| Crystal | Space group | System | Theory | Remark | Result |
|---|---|---|---|---|---|
| amorphous GeSe | - | reaction Ge-Se + H2 → Ge-H + H-Se of one molecule with one Ge-Se bond, at one 2.4 Å bond picked for a low product, with the attacked Ge bonded to 4 Se, and the leaving Se to 2 Ge at an angle of 94° to the bond | transition-state theory on r²SCAN+rVV10 | not checked against measurements; a learned potential made the glass; may be several orders of magnitude too high; no tunnelling or back reaction | common logarithm of the rate constant in s⁻¹ at T = 25 °C, given a molecule neighboring the bond -14.0; decadic logarithm of the rate in s⁻¹, normalised per bond, with the dissolved molecules in equilibrium with 1 bar of gas at 25 °C -22.7 |
| Si44O66 model of amorphous SiOₓ with x = 1.5 | - | reaction Si-O + HCl → Si-Cl + H-O of one molecule with one Si-O bond, at one 1.63 Å bond picked as typical, with the attacked Si bonded to 3 O and 1 Si, and the leaving O to 2 Si at an angle of 146° to the bond, with the molecule beside it, before it reacts | r²SCAN+rVV10 | the glass is a bond-switching model | QTAIM charge of the attacked Si center 2.46 e; Bader charge on the leaving O atom -1.65 e; Bader charge on the Cl atom of the molecule -0.39 e; q_Bader(transferred H) 0.39 e |
| N on O's site with added H near the interface of amorphous Al2O3 on ZnO(11-20) | - | depth in ZnO = 2.3 Å, relative to interface 1 | r²SCAN | one site in one model; not checked against measurements | ΔE_rxn for passivation at EF = (EC + EV)/2 of ZnO (molecular H2 reservoir, negative = exothermic) -1.63 eV |
| first transition state in the aqueous cleavage of the Mo-N bond of MoO2(OH)-NHMoO2OH (a cluster model of the oxidised surface of a nitride of Mo) by HO2⁻ (keeping its O-O bond) | - | 3 further explicit waters, etchant at 1 mol/L, a path on which the metal first binds the new group; at this point: Mo-O forms | B3LYP-D4/C-PCM | - | Mo–N distance to the leaving group 2.118 angstrom; imaginary frequency magnitude 80 1/cm; bond-forming Mo–O distance 3.107 angstrom; angle of the bond being formed to the leaving-group bond 64 ° |
| breakdown of OC(O)CHCO already adsorbed on rhodium (100) into CHC(O)O* and CO* | - | - | optB88-vdW//rev-vdW-DF2 | the same calculation in rev-vdW-DF2 missed its lab check | forward barrier Ea,fwd, referenced to the adsorbed reactant 0.83 eV |
| (Ca, Hf)-codoped w-AlN with Ca on 16.7% and Hf on 16.7% of cation sites | - | (0001) film, +2% biaxial strain, Al32Ca8Hf8N48 SQS cell, homogeneous polarization switching via the h-BN-like structure | r²SCAN+rVV10 | - | VTS per cation 22.28 Å³; c/a ratio at the transition state 1.352; theoretical bandgap energy (at the transition state) 1.17 eV |
| hydroxylated α-cristobalite SiO2(101) with 4.9 single silanols per nm² | - | reaction O-Co(iPr-amd)* + H2O → O-Co(OH)* + HiPr-amd (co-reactant's ligand exchange; following O-H* + Co(iPr-amd)2 → O-Co(iPr-amd)* + HiPr-amd; the grafted Co is bonded to one O and one OH of the surface; iPr-amd = N,N'-diisopropylacetamidinato), A = 1.63 nm² per surface cell | RPBE//r²SCAN+rVV10 | not checked against measurements; the reference surface isn't in its lowest form; the reference surface relaxed to a lower form | adsorption energy before reaction (negative if bound) -0.28 eV; reaction energy with both reactants and products at infinite separation -0.08 eV; energy change from the separated reactants to the separated products, at the energetically preferred site found -0.32 eV; E(adsorbed products) − E(separated reactants), before desorption -0.45 eV; desorption energy of the volatile product 0.37 eV |
| Dy2O3 | Ia-3 | interstitial Au | r²SCAN with HSE06 band edges | a lower state may be missing; the carriers may be the host's own; an unsure finite-size correction; such peaks were too low in GaN | photoluminescence peak energy for radiative recombination of a conduction-band electron with the defect in charge state +3 2.94 eV |
| La solute at the Σ5(310)[001] STGB in fcc Cu | - | A = 0.81 nm² per solute | RPBE | the same calculation in r2SCAN missed its lab check | solute binding energy at the most stable site relative to a substitutional site in bulk Cu, negative if bound -2.33 eV |
| polar orthorhombic (Pca21) ZrO2 with Er on 6.25% of the cation sites and compensating vacancies on 1.56% of the O sites | - | (001) film at 0% biaxial strain, one quasi-random Zr30Er2O63 cell, lowest unconstrained path found for polarization reversal in 32 formula units | HSE06 on r²SCAN+rVV10 geometries | not checked against measurements | ΔEsw (switching barrier) 28.1 meV per formula unit |
| solid C2F6Te2 (SMILES FC(F)(F)[Te][Te]C(F)(F)F) | - | molecular solid, P21/c, 4 f.u. per primitive cell | r²SCAN-D4//rev-vdW-DF2 | the same calculation in rev-vdW-DF2 missed its lab check on differences between like compounds | electronic energy change on sublimation (no vibrational terms) 65.0 kJ mol⁻¹; latent heat of sublimation at 298 K 60.5 kJ mol⁻¹; change in D4 dispersion energy on sublimation (static, gas minus crystal) 35.8 kJ mol⁻¹ |
| hydroxylated anatase TiO2(001), with 4.7 terminal OH per nm² | - | F atom (bonded to Si, and to Ti of the surface; one of 2 alike) of intact adsorbed SiF4, coverage 0.78 per nm² | PBEsol ΔSCF on r²SCAN+rVV10 geometries | not checked against measurements; the real surface's full reconstruction is left out | F 1s XPS chemical shift referenced to the F atom bonded to Si in the free SiF4 molecule -2.97 eV |